Calculated properties

Compound  System  Theory  Remark  ΔEf [eV]
rutile RuO2  O_i^0 defect, Ru-rich case, periodic cell with 24 atoms  DFT (LDA)  doubtful: it includes the strain energy of another functional's geometry  4.5